Computed values

crystal & space group & system & theory & result & measured \\
\hline
cobalt niobium oxide (CoNbO₄) & Cmmm, no. 65 & - & PBEsol & N(E) within ~0.2 eV of EF 0.373 states/eV per atom & - \\
As1 Rb1 Se2 Sr3 & P4/mmm, no. 123 & - & PBEsol & N(E) within ~0.2 eV of EF 0.247 states/eV per atom & - \\
C1 Hf1 N1 Ti1 & P4/mmm, no. 123 & - & revPBE & N(E) within ~0.2 eV of EF 0.293 states/eV per atom; mean Fermi velocity ⟨vF⟩ 6.702 10⁵ m/s & - \\
Pd & Fd3̄m, no. 227 & - & r2SCAN & N(E) within ~0.2 eV of EF 1.300 states/eV per atom; VRH shear modulus G 53.69 GPa; Young's modulus (Voigt–Reuss–Hill average) 145.2 GPa; C11 213.7 GPa; C12 139.2 GPa; C44 68.61 GPa & Pd (Fm-3m): shear modulus 43 GPa (polycrystal, 298 K, coarse-grained, ultrasonic); Pd (fcc, Fm-3m): Young's modulus 123 GPa \\
MnNiAsBr & P3m1 & at 4 GPa & PW91 & N(E) within ~0.2 eV of EF 0.514 states/eV per atom; mean Fermi velocity ⟨vF⟩ 2.808 10⁵ m/s; electron spin polarization in an energy window around EF 36.76 %; largest on-site spin moment 3.091 μB & - \\
Ga-II & I4̄3d, no. 220 & - & PBE & N(E) within ~0.2 eV of EF 0.426 states/eV per atom & - \\
Ge3 Pd1 Pt3 Si1 & Pm, no. 6 & - & PBE+rVV10L & N(E) within ~0.2 eV of EF 0.248 states/eV per atom & - \\
NiAs-type PtSb & - & under biaxial strain of +2% in the (0001) plane & r2SCAN & N(E) within ~0.2 eV of EF 0.425 states/eV per atom; mean Fermi velocity ⟨vF⟩ 8.199 10⁵ m/s; ΔE vs. the undeformed cell 11.02 meV per atom; average in-plane normal stress (+ tensile, − compressive) 4.056 GPa & - \\
Fe₃PdNi₂ intermetallic & C2/m, no. 12 & under biaxial strain of +2% in the (001) plane & r2SCAN & N(E) within ~0.2 eV of EF 0.706 states/eV per atom; electron spin polarization in an energy window around EF -62.95 %; largest on-site spin moment 3.053 μB & - \\
nickel palladium silicide (NiPdSi) & F4̄3m, no. 216 & - & PW91 & N(E) within ~0.2 eV of EF 0.659 states/eV per atom; mean Fermi velocity ⟨vF⟩ 4.745 10⁵ m/s & - \\
C1 Si1 & P6̄m2, no. 187 & - & LDA & N(E) within ~0.2 eV of EF 0.288 states/eV per atom; mean Fermi velocity ⟨vF⟩ 10.69 10⁵ m/s & - \\
Ni4SiGe3 & Pm & at 1.5 GPa & PBEsol & N(E) within ~0.2 eV of EF 0.291 states/eV per atom & - \\